DFT results

Crystal; Symmetry; Case; Method; Remark; CBM depth below vacuum [eV]
(10-10)-oriented mercury(II) oxide surface; P3_221, No. 154; O termination above Hg, from the bulk band edges; DFT-HSE06; -; 4.79
(011)-oriented thallous nitrate-III surface; Pnma, No. 62; O termination above N and O, from the bulk band edges; DFT-HSE06; -; 2.96
dysprosium cobalt aluminum sulfide Dy3CoAlS7; P6_3, No. 173; (10-10) surface, a half-occupied layer of Co termination above S, S, S, Dy, Dy, S, AlS, Dy, S, S, S, S, Dy, AlS, S, Dy, Dy, S, S, S and 2 Co, from the bulk band edges; DFT-r2SCAN; 4f levels left out; 5.18
(100)-oriented AgMo3O6(PO4)2 surface; P2_1/m, No. 11; Ag termination above O, from the bulk band edges; r2SCAN+U; -; 4.86
(100)-oriented monoclinic yttrium oxytungstate surface; -; a half-occupied layer of YO2 termination above O, from the bulk band edges; DFT-r2SCAN; -; 3.15
(20-1)-oriented Ag2CdGeTe2Se2 surface; C2, No. 5; Ag termination above Se, from the bulk band edges; DFT-HSE06; -; 5.13
calcium iridium oxide CaIr2O6; P-31m, No. 162; (10-11) surface, O termination above O and Ir, from the bulk band edges; DFT-HSE06; -; 4.87
indium gallium nitride InGa7N8; Cm, No. 8; (021) surface, InGa3N4 termination above N, from the bulk band edges; DFT-HSE06; -; 3.21
(10-10)-oriented CaAs2O6 surface; P-31m, No. 162; 2 O termination above As, from the bulk band edges; DFT-r2SCAN; -; 4.70
Ag2AlBSe4; I-4; (102) surface, ending in 2 Se over Ag2AlBSe, from the bulk band edges; DFT-r2SCAN; -; 4.02
cesium sodium manganese fluoride Cs2NaMnF6; C2/m, No. 12; (001) surface, a half-occupied layer of Na termination above F, from the bulk band edges; r2SCAN+U; -; 1.98
(11-20)-oriented ZnInAsTe surface; R3m, No. 160; ZnInAsTe termination above ZnInAsTe, from the bulk band edges; DFT-HSE06; -; 4.42
manganese hafnium oxide MnHfO3; R-3, No. 148; (10-14) surface, O termination above 2 O, from the bulk band edges; r2SCAN+U; -; 2.23
MgCdTe2; P-4m2; (001) surface, ending in half a plane of Cd over Te, from the bulk band edges; r2SCAN+rVV10; -; 3.72
calcium hafnium oxide Ca4Hf4O11; Pm, No. 6; (010) surface, a half-occupied layer of Ca2O termination above 2 O, from the bulk band edges; DFT-HSE06; -; 1.92
(11-20)-oriented ternary skutterudite Rh2Ge3Se3 surface; -; Se termination above Ge, from the bulk band edges; DFT-HSE06; -; 3.96